With r2SCAN, we obtain for LaNiRu (Imma) an imaginary part of the interband dielectric function at 0.5 eV of 79, an imaginary part of the interband dielectric function at 0.75 eV of 56, an imaginary part of the interband dielectric function at 1 eV of 48, an imaginary part of the interband dielectric function at 1.25 eV of 40, an imaginary part of the interband dielectric function at 1.5 eV of 35 and an imaginary part of the interband dielectric function at 2 eV of 27.

With r2SCAN+U, we obtain for Mn3TiO6 (P1) a saturation magnetic polarisation Js of 1.39 T.

With r2SCAN+rVV10, we obtain for GaSe2 (P-1) an electron band mass of 0.37 m_e.

Calculations on tetragonal platinum (Pt) (#139) with r2SCAN yield a L* value of 89, an a* of -1, a yellowness (b*) of 4 and a CIELAB chroma of 4.